| Formula | Case | Method | Remark | Result |
|---|---|---|---|---|
| amorphous gallium zinc oxide with an atomic Ga:Zn ratio of 1:5 | Zn atom (bonded to 5 O at 1.97 to 2.33 Å), defect-free, quenched sample 6 | DFT (r2SCAN) | such values missed their lab check; a learned potential made the glass | quadrupole coupling C_Q of ⁶⁷Zn 24.8 MHz; field-gradient asymmetry η 0.80 |
| amorphous gallium zinc oxide with an atomic Ga:Zn ratio of 1:2 | Zn atom (bonded to 5 O; 3.82 Å from the defect) at an O vacancy holding one H (charge +1; as H on metal; the missing O was bonded to 1 Ga and 3 Zn; nearest metals Ga at 1.8 Å, Zn at 2.3 Å, Zn at 2.4 Å, Zn at 2.5 Å and Zn at 3.6 Å) | LAK on r2SCAN geometries | such values missed their lab check; a learned potential made the glass | quadrupole coupling C_Q of ⁶⁷Zn 18.0 MHz |
| amorphous gallium zinc oxide with an atomic Ga:Zn ratio of 2:1 | Zn atom (bonded to 4 O; to 5 O without the defect; 2.36 Å from the defect) at interstitial H (charge -1; as a hydroxyl; nearest metals Ga at 2.2 Å, Ga at 2.2 Å, Zn at 2.4 Å, Ga at 2.9 Å and Ga at 3.1 Å) | DFT (r2SCAN) | such values missed their lab check; a learned potential made the glass; metals trap two of the electrons | quadrupole coupling C_Q of ⁶⁷Zn 23.1 MHz; field-gradient asymmetry η 0.74 |
| amorphous indium zinc oxide with an atomic In:Zn ratio of 1:1 | Zn atom (bonded to 4 O; 3.68 Å from the defect) at an O vacancy holding one H (charge +1; as H on metal; the missing O was bonded to 1 In and 2 Zn; nearest metals Zn at 1.7 Å, Zn at 1.9 Å, In at 2.2 Å, Zn at 3.3 Å and Zn at 3.5 Å) | DFT (r2SCAN) | such values missed their lab check; a learned potential made the glass | quadrupole coupling C_Q of ⁶⁷Zn 25.1 MHz; field-gradient asymmetry η 0.76 |
| amorphous indium zinc oxide with an atomic In:Zn ratio of 1:2 | Zn atom (bonded to 4 O; 3.54 Å from the defect) at interstitial H (charge +1; as a hydroxyl; nearest metals Zn at 2.4 Å, Zn at 2.4 Å, Zn at 2.5 Å, Zn at 2.6 Å and In at 2.8 Å) | LAK on r2SCAN geometries | such values missed their lab check; a learned potential made the glass | quadrupole coupling C_Q of ⁶⁷Zn 25.6 MHz |
| amorphous In-Zn oxide (In:Zn = 1:5) | Zn atom (bonded to 4 O at 1.93 to 2.06 Å) (the lower in coupling of 2 such), defect-free, quenched sample 4 | DFT (r2SCAN) | such values missed their lab check; a learned potential made the glass | quadrupole coupling C_Q of ⁶⁷Zn 16.8 MHz; field-gradient asymmetry η 0.68 |
| amorphous In-Ga-Zn-O (In:Ga:Zn = 2:1:3) | Zn atom (bonded to 4 O; 2.93 Å from the defect) at interstitial H (charge +1; as a hydroxyl; nearest metals In at 2.4 Å, Zn at 2.4 Å, Zn at 2.5 Å, Zn at 2.6 Å and Zn at 2.7 Å) | DFT (r2SCAN) | such values missed their lab check; a learned potential made the glass; the sign means little, as η is near 1 | quadrupole coupling C_Q of ⁶⁷Zn 22.3 MHz; field-gradient asymmetry η 0.91 |
| amorphous In-Ga-Zn-O (In:Ga:Zn = 2:3:1) | Zn atom (bonded to 4 O at 1.96 to 2.09 Å), defect-free, quenched sample 7 | DFT (r2SCAN) | such values missed their lab check; a learned potential made the glass | quadrupole coupling C_Q of ⁶⁷Zn 10.2 MHz; field-gradient asymmetry η 0.47 |
| amorphous In-Ga-Zn-O (In:Ga:Zn = 1:1:4) | Zn atom (bonded to 4 O; 3.58 Å from the defect) at an O vacancy (charge 0; the missing O was bonded to 1 In and 3 Zn; nearest metals Zn at 1.5 Å, Zn at 1.6 Å, Zn at 1.6 Å, In at 2.4 Å and Zn at 3.6 Å) | HSE06 on r2SCAN geometries | such values missed their lab check; a learned potential made the glass | quadrupole coupling C_Q of ⁶⁷Zn -29.5 MHz |
| amorphous In-Ga-Zn-O (In:Ga:Zn = 2:1:2) | Zn atom (bonded to 4 O; 3.15 Å from the defect) at an O vacancy (charge +2; the missing O was bonded to 1 In and 3 Zn; nearest metals Zn at 1.9 Å, Zn at 2.4 Å, Zn at 2.4 Å, In at 2.6 Å and Zn at 3.1 Å) | DFT (r2SCAN) | such values missed their lab check; a learned potential made the glass; the sign means little, as η is near 1 | quadrupole coupling C_Q of ⁶⁷Zn -14.0 MHz; field-gradient asymmetry η 0.94 |
| amorphous indium zinc oxide with an atomic In:Zn ratio of 2:1 | Zn atom (bonded to 4 O; to 5 O without the defect; 1.85 Å from the defect) at an O vacancy (charge +2; the missing O was bonded to 1 In and 3 Zn; nearest metals Zn at 1.8 Å, Zn at 2.0 Å, In at 2.7 Å, Zn at 2.7 Å and In at 3.3 Å) | HSE06 on r2SCAN geometries | such values missed their lab check; a learned potential made the glass | quadrupole coupling C_Q of ⁶⁷Zn 17.1 MHz |
| amorphous In-Zn oxide (In:Zn = 5:1) | Zn atom (bonded to 4 O at 1.92 to 2.06 Å), defect-free, quenched sample 6 | DFT (r2SCAN) | such values missed their lab check; a learned potential made the glass | quadrupole coupling C_Q of ⁶⁷Zn -22.1 MHz; field-gradient asymmetry η 0.31 |
| amorphous gallium zinc oxide with an atomic Ga:Zn ratio of 1:1 | Zn atom (bonded to 4 O at 1.85 to 2.12 Å), defect-free, quenched sample 4 | HSE06 on r2SCAN geometries | such values missed their lab check; a learned potential made the glass | quadrupole coupling C_Q of ⁶⁷Zn 27.0 MHz |
| amorphous In-Ga-Zn-O (In:Ga:Zn = 5:1:6) | Zn atom (bonded to 5 O; 3.44 Å from the defect) at an O vacancy holding two H (charge 0; as two H on metals; the missing O was bonded to 4 Zn; nearest metals Zn at 1.9 Å, Zn at 1.9 Å, Zn at 1.9 Å, Zn at 2.2 Å and Ga at 3.5 Å) | DFT (r2SCAN) | such values missed their lab check; a learned potential made the glass | quadrupole coupling C_Q of ⁶⁷Zn -6.9 MHz; field-gradient asymmetry η 0.55 |
| amorphous In-Ga-Zn-O (In:Ga:Zn = 1:3:6) | Zn atom (bonded to 4 O; to 5 O without the defect; 3.28 Å from the defect) at interstitial H (charge +1; as a hydroxyl; nearest metals Ga at 2.4 Å, Zn at 2.6 Å, Zn at 2.6 Å, Ga at 2.8 Å and Zn at 3.1 Å) | HSE06 on r2SCAN geometries | such values missed their lab check; a learned potential made the glass | quadrupole coupling C_Q of ⁶⁷Zn 36.6 MHz |
| amorphous In-Zn oxide (In:Zn = 1:3) | Zn atom (bonded to 4 O; 3.62 Å from the defect) at an O vacancy (charge +2; the missing O was bonded to 1 In and 3 Zn; nearest metals Zn at 2.1 Å, Zn at 2.1 Å, In at 2.5 Å, Zn at 2.8 Å and In at 3.3 Å) | DFT (r2SCAN) | such values missed their lab check; a learned potential made the glass | quadrupole coupling C_Q of ⁶⁷Zn 26.2 MHz; field-gradient asymmetry η 0.31 |